Simulation summary

Na3SbO3 [I-43m] / r2SCAN meta-GGA / elastic tensor component C11: 90.6 GPa / elastic tensor component C12: 23.2 GPa / elastic tensor component C44: 32.2 GPa
Sm2Ni2In [Cmmm] / r2SCAN meta-GGA / elastic tensor component C11: 110 GPa / elastic tensor component C12: 65.7 GPa / elastic tensor component C13: 70.4 GPa / elastic tensor component C22: 117 GPa / elastic tensor component C23: 53.4 GPa / elastic tensor component C33: 107 GPa
KEu(SO4)2·H2O [P21/c] / r2SCAN meta-GGA / elastic tensor component C11: 76.0 GPa / elastic tensor component C12: 28.6 GPa / elastic tensor component C13: 29.4 GPa / elastic tensor component C22: 25.6 GPa / elastic tensor component C23: 22.2 GPa / elastic tensor component C33: 66.6 GPa
Ni4Ge3Si [P21/m] / r2SCAN meta-GGA / elastic tensor component C11: 244 GPa / elastic tensor component C12: 154 GPa / elastic tensor component C13: 104 GPa / elastic tensor component C22: 205 GPa / elastic tensor component C23: 120 GPa / elastic tensor component C33: 209 GPa